{"formula": "amorphous Ga-Zn oxide (Ga:Zn = 1:5)", "case": "O atom (neighbours Ga at 1.82 Å (which has 3 O), Zn at 1.93 Å (4 O), Zn at 2.09 Å (4 O); 2.88 Å from the defect) at an O vacancy (charge +1; the missing O was bonded to 1 Ga and 3 Zn; nearest metals Ga at 1.7 Å, Zn at 1.9 Å, Zn at 2.2 Å, Zn at 2.7 Å and Zn at 3.3 Å)", "xc": "HSE06 on r2SCAN geometries", "remark": "not checked against measurements; a learned potential made the glass; the structure isn't a minimum in HSE06; this form is never the stable one in HSE06", "A_iso(¹⁷O) [MHz]": -27.0, "smallest-magnitude principal value of the ¹⁷O hyperfine tensor [MHz]": -11.6, "¹⁷O hyperfine principal value (intermediate in magnitude) [MHz]": -11.7, "¹⁷O hyperfine coupling Azz (largest-magnitude principal value) [MHz]": -57.7}
{"formula": "amorphous Ga2O3", "case": "O atom (neighbours Ga at 1.84 Å (which has 3 O), Ga at 1.88 Å (5 O), Ga at 1.98 Å (3 O); 2.39 Å from the defect) at an O vacancy holding one H (charge 0; as H on metal; the missing O was bonded to 3 Ga; nearest metals Ga at 2.2 Å, Ga at 2.4 Å, Ga at 2.6 Å, Ga at 3.1 Å and Ga at 3.3 Å)", "xc": "r2SCAN", "remark": "not checked against measurements; a learned potential made the glass; this form is never the stable one in HSE06", "A_iso(¹⁷O) [MHz]": -88.0, "smallest-magnitude principal value of the ¹⁷O hyperfine tensor [MHz]": -77.0, "¹⁷O hyperfine principal value (intermediate in magnitude) [MHz]": -78.0, "¹⁷O hyperfine coupling Azz (largest-magnitude principal value) [MHz]": -108}